Calculated properties

We ran RPA on RPBE's orbitals, for r²SCAN's lowest face on LaSn (Cmcm) and found that its surface energy γ (RPA) is 0.87 J/m^2.
When Ca2 Ga1 Pd2 (No. 71) is calculated with RPA on RPBE's orbitals, for r²SCAN's lowest face, the surface energy γ (RPA) is 0.88 J/m^2.
When KNaNi2Rh2AlSi3 (P4mm) is calculated with RPA on RPBE's orbitals, for r²SCAN+rVV10's lowest face, the surface energy γ (RPA) is 0.19 J/m^2.
We ran RPA on RPBE's orbitals, for r²SCAN's lowest face on ordered ReGa$_{0.5}$Al$_{0.5}$ (No. 99) and found that its surface energy γ (RPA) is 1.88 J/m^2.